Simulation summary

Formula, Space group, Functional, Remark, Result
tetragonal Ca2MnPd3Ge4, P-4m2, r2SCAN, -, modulus of elasticity in shear 28.5 GPa; Young's modulus 77.4 GPa; lateral contraction ratio ν 0.36; mass density 6.56 g/cm3; B 89.6 GPa; universal anisotropy index A^U 0.43
monoclinic Sr3Pm2UP6, C2/m, r2SCAN+rVV10, 4f levels left out, energy above hull (E_hull) 29 meV atom⁻¹; mass density 5.18 g/cm3; energy of formation including the spin-orbit interaction -1.443 eV per atom